First-principles data

- Mo2Si4O7(PO4)4 in P-1, #2: r2SCAN+U elastic tensor component C45 -2.6 GPa, elastic tensor component C46 -3.4 GPa, elastic tensor component C56 -6.4 GPa
- Ca3MgAg2 in P4/mmm, #123: DFT-r2SCAN Ca 3d PDOS at EF (states/eV/Ca atom) 0.87, Ag 4d PDOS at EF (states/eV/Ag atom) 0.030
- ScZrPt4Si2 in Amm2, #38: DFT-r2SCAN product of resistivity and electron mean free path along the least favourable axis 43.8 ×10⁻¹⁶ Ω m²
- LaScGaAl in F-43m, #216: DFT-r2SCAN computed band gap 0.00 eV